Simulation summary

bare Ni(111), ordered monolayer of the carboxylic acid C3H6O2 (R-COOH → RCOO* + ½ H2, R = ethyl), 3.85 molecules per nm², 1 per cell by optB88-vdW on rev-vdW-DF2 geometries (remark: this kind of calculation missed its lab check; such changes were mostly too negative; noisy by about 0.05 eV) → change in work function after coating (Δφ) -1.36 eV